ordered SrZr0.5Hf0.5O3 [Amm2]
functional: PBE
electron effective mass: 0.59 m0

Li2NbAsO6 [R3]
functional: PW91
electron effective mass: 1.01 m0